DFT results

Task: estimate the r2SCAN meta-GGA result for L12 HfAl3 (space group Pm-3m).
Answer: calculated density 6.44 g cm⁻³, energy relative to the most stable decomposition products 30 meV per atom, crystal binding energy relative to isolated atoms 4.72 eV/atom and electronic density of states at the Fermi level N(EF) 0.41 per eV per atom
In the lab, HfAl3 (I4/mmm) shows a density of 6.31 g/cm³ (X-ray).

Q: What does DFT-LDA give for pyrite-type ZnSe₂?
A: The calculated density is 6.31 g cm⁻³ and the energy relative to the most stable decomposition products is 110 meV per atom.

Task: estimate the GGA-PBEsol result for ZrTaN (space group #129).
Answer: calculated density 11.18 g cm⁻³, energy relative to the most stable decomposition products 32 meV per atom and electronic density of states at the Fermi level N(EF) 0.50 per eV per atom

Task: estimate the r2SCAN meta-GGA result for MgPd4Au4 (space group I4/mmm).
Answer: calculated density 14.16 g cm⁻³, energy relative to the most stable decomposition products 9 meV per atom, crystal binding energy relative to isolated atoms 3.82 eV/atom and electronic density of states at the Fermi level N(EF) 0.32 per eV per atom